DFT results

Compound, Space group, Method, Mean nearest-neighbour (NN) distance of niobium for a coordination number of 10 [Å]
Ti2NbMoSi8, C222, GGA-PBE, 2.695
Ti2NbVSi8, C222, GGA-PBE, 2.702